DFT results

Sr₂PdO₃ (Immm, No. 71) by r2SCAN+SOC (remark: The undoped crystal's own electrons and holes change the coefficient by 10 μV/K or more up to 10¹⁹ per cm³ at 600 K and up to 10²⁰ at 900 K, and the second set's often at heavier doping and lower temperature too. Those values, of which some even have their sign reversed, hang on the gap, and on giving electrons and holes the same relaxation time. r2SCAN usually makes a gap too narrow. HSE06 gives these bands a gap of 2.03 eV) → σ/τ at zero doping and T = 300 K 0.00021 ×10¹⁸ per Ω m s, σ/τ at zero doping and T = 600 K 0.14 ×10¹⁸ per Ω m s, σ/τ at zero doping and T = 900 K 1.4 ×10¹⁸ per Ω m s
CsVP₂S₇ (C2, No. 5), at 300 K by r²SCAN → lattice thermal conductivity 0.65 W m-1 K-1, lattice thermal conductivity κ_pure of isotopically pure material 0.65 W m-1 K-1, lattice thermal conductivity at a crystallite size of 100 nm 0.61 W m-1 K-1, lattice contribution to the thermal diffusivity 0.48 mm²/s, heat capacity at constant volume (Cv) 1.36 MJ/(m³ K), heat-capacity-weighted anharmonic phonon linewidth as a percentage of frequency 3.7